Calculated properties

When the indium phosphide InP (space group P6_3mc, #186) (wurtzite phase, under uniaxial tensile stress in the [2-1-10] direction) is calculated with DFT (r2SCAN), the strain energy (at 1% tensile strain) is 0.7 meV/atom, the strain energy (at 2.5% tensile strain) is 4.5 meV/atom, the strain energy (at 5% tensile strain) is 17.1 meV/atom, the strain energy (at 7.5% tensile strain) is 36.7 meV/atom, the strain energy (at 10% tensile strain) is 62.0 meV/atom and the strain energy (at 12.5% tensile strain) is 91.9 meV/atom.
We ran DFT (r2SCAN) on the zinc oxide ZnO (space group P6_3mc, #186) (wurtzite, uniaxial compression along [10-10], all other stress components relaxed) and found that its strain energy (at 12% compressive strain) is 56.1 meV/atom, its strain energy (at 14% compressive strain) is 73.8 meV/atom, its strain energy (at 16% compressive strain) is 92.0 meV/atom and its strain energy (at 18% compressive strain) is 109.1 meV/atom.